{"formula": "native oxide of molybdenum, modeled as amorphous MoO3 with 4.1 OH per nm²", "case": "reaction butanal → butanal* (bound by its C and its O), 1.46 nm² of surface per supercell", "xc": "r²SCAN+rVV10", "remark": "not checked against measurements; one patch of a glass that a learned potential made", "ΔE_rxn (separated reactants → adsorbed products) [eV]": -0.70}